Computed values

With r2SCAN meta-GGA, we obtain for K2Pb2O3 [#199] a magnetic moment of 0.0 μB per atom.
Calculations on Ag7Ga6Te13 [C2221] with r2SCAN meta-GGA yield a magnetic moment of 0.0 μB per atom.
With r2SCAN meta-GGA, we obtain for Pt4B [#129] a magnetic moment of 0.0 μB per atom.
Calculations on Si15BC16 [Cm] with r2SCANh yield a magnetic moment of 0.0 μB per atom.
Calculations on K2Ni3S4 [#69] with r2SCAN meta-GGA yield a magnetic moment of 0.0 μB per atom.
Calculations on Ba2LaIn4B4N4 [#187] with r2SCAN meta-GGA (remark: the magnetic order is undecided) yield a magnetic moment of 0.0 μB per atom.
With r2SCAN meta-GGA, we obtain for CsCa4Nb5WO20 [#2] a magnetic moment of 0.0 μB per atom.
With r2SCAN+D4, we obtain for AsTe2 [#5] a magnetic moment of 0.0 μB per atom.